Calculated properties

With DFT (r2SCAN), we obtain for In12C2P3N (P1) (+1.2% biaxial strain in the (001) plane) a longest N–neighbour distance in the first coordination sphere of 2.487 angstrom and an out-of-plane strain ε_⊥ for the (001) orientation of -1.213 %.
With DFT (PBEsol), we obtain for BaLa2FeS5 (I4/mcm, tetragonal) (spin-unpolarized) an average volume per atom of 22.2 Å³/atom.
Calculations on Sr2MgPd4Sb3 (P-4m2, tetragonal) (biaxially strained by +2.4% in the (100) plane) with DFT (r2SCAN) yield a density of states within about 0.2 eV of the Fermi energy of 0.414 states/eV per atom and a mean in-plane stress (negative in compression) of 3.246 GPa.
Calculations on TiMo3SSe7 (Cm) (at 1 GPa) with r2SCAN+D3(BJ) yield a longest Se–neighbour distance in the first coordination sphere of 2.609 angstrom and a volumetric change of -2.144 %.